Formula; Symmetry; System; lab value; Theory; Computed band gap [eV]
Ga2AlSb3; Pm; +2% uniaxial strain along [001]; -; r2SCAN; 0.5
luzonite-type InGa3As4; -; -; In0.25Ga0.75As (alloy, F-43m): band gap = 1.18 eV (film, strained on GaAs, optical measurement); PBE0; 1.2
Zr3SSe3Te2; -; 2D sheet; -; HSE06; 0.6
NaBaZrBiO6; P42/mmc; -; -; r2SCAN; 1.8